Calculated properties

AuPt2MgO6 in Cmmm by r²SCAN -> modulus of the gold nuclear quadrupole coupling e²Qq/h 437 MHz, max. NQR freq. (Au) 221 MHz
TcAgO4F in P-1 by HSE -> magnitude of the largest Ag magnetic moment within atomic spheres 0.54 μ_B, magnitude of the largest F magnetic moment within atomic spheres 0.12 μ_B